| formula | space group | case | theory | result | measured |
|---|---|---|---|---|---|
| TiMoN | R3m | - | DFT (PBEsol) | D_calc 7.317 g/cm^3; mean nearest-neighbour distance 2.066 Å; cell length a 2.961 Å; cell parameter along the c axis 14.15 Å; average distance from the N site to its 6 nearest neighbors 2.073 Å | - |
| body-centered cubic vanadium | - | +0.5% (001) biaxial strain | DFT (PBEsol) | D_calc 6.501 g/cm^3; mean nearest-neighbour distance 2.566 Å; shortest V nearest-neighbour distance 2.566 Å; longest V bond length in the first coordination shell 2.566 Å; lattice strain Δd/d0 of the (001) planes -0.573 % | unstrained V (bcc, Im-3m): density = 6110 kg/m³ (292 K) |
| InB3N4 | P-43m | -0.75% (001) biaxial strain | DFT (PBEsol) | D_calc 5.345 g/cm^3; mean nearest-neighbour distance 1.697 Å; shortest In nearest-neighbour distance 1.958 Å; longest In bond length in the first coordination shell 1.958 Å; lattice strain Δd/d0 of the (001) planes 0.614 % | - |
| Ca3NTl | Pm-3m | - | DFT (PBEsol) | D_calc 4.838 g/cm^3; mean nearest-neighbour distance 2.642 Å; cell length a 4.880 Å; average distance from the Tl site to its 12 nearest neighbors 3.451 Å | - |